Task: estimate the r²SCAN result for Au5GaSb (P4/mmm).
Answer: worst-axis resistivity scaling figure of merit ρ_0 × λ 15.5 ×10⁻¹⁶ Ω m²

Q: What does r²SCAN give for Cr5MoSi2 (P-4m2)?
A: The worst-axis resistivity scaling figure of merit ρ_0 × λ is 11.3 ×10⁻¹⁶ Ω m².

Task: estimate the r²SCAN result for LiZr3Ir4 (I4/mmm).
Answer: worst-axis resistivity scaling figure of merit ρ_0 × λ 26.4 ×10⁻¹⁶ Ω m²

Q: What does r²SCAN give for InAu2Ag2 (C2/c)?
A: The worst-axis resistivity scaling figure of merit ρ_0 × λ is 12.9 ×10⁻¹⁶ Ω m².

Task: estimate the r²SCAN result for Ga3Ag6Ca2 (P-62m).
Answer: worst-axis resistivity scaling figure of merit ρ_0 × λ 19.0 ×10⁻¹⁶ Ω m²

Q: What does r²SCAN give for PdIrRhTa (Pmmm)?
A: The worst-axis resistivity scaling figure of merit ρ_0 × λ is 12.1 ×10⁻¹⁶ Ω m².

Task: estimate the r²SCAN result for ZrScLa2O (P4/mmm).
Answer: worst-axis resistivity scaling figure of merit ρ_0 × λ 28.3 ×10⁻¹⁶ Ω m²

Q: What does r²SCAN give for AuHfGe2 (P4/nmm)?
A: The worst-axis resistivity scaling figure of merit ρ_0 × λ is 16.6 ×10⁻¹⁶ Ω m².

Q: What does r²SCAN give for Zn9Mg2Ca3 (Immm)?
A: The worst-axis resistivity scaling figure of merit ρ_0 × λ is 19.6 ×10⁻¹⁶ Ω m².

Q: What does r²SCAN give for Au5CuMg6 (Cmmm)?
A: The worst-axis resistivity scaling figure of merit ρ_0 × λ is 10.8 ×10⁻¹⁶ Ω m².

Task: estimate the r²SCAN result for ZnAg4Mg2Y (R-3m).
Answer: worst-axis resistivity scaling figure of merit ρ_0 × λ 11.6 ×10⁻¹⁶ Ω m²

Task: estimate the r²SCAN result for Sc6As3PS2 (C2/m).
Answer: worst-axis resistivity scaling figure of merit ρ_0 × λ 20.3 ×10⁻¹⁶ Ω m²